Simulation summary

| crystal | symmetry | case | method | superconducting temperature by isotropic Eliashberg theory [K] |
|---|---|---|---|---|
| VTc4Si3 | I4/mcm | spin-orbit: if heavy | isotropic Eliashberg theory in r2SCAN | 19.4 |